Calculated properties

Within r2SCAN+D3(BJ)-ATM, a F atom occupying an O lattice site (FO) (6-fold site) in orthorhombic rubidium strontium bismuth oxide (RbSr$_2$BiO$_5$) (space group Immm) (1/20 substitution) (remark: doubtful: it includes the strain energy of another functional's geometry) is found to have a ΔE$_{sub}$ of -0.6 eV.
Within r2SCAN, an In atom occupying a Sn lattice site (InSn) in orthorhombic intermetallic Y$_5$Ga$_2$Sn (space group Fmmm) (1/4 substitution) is found to have a ΔE$_{sub}$ of 0.7 eV.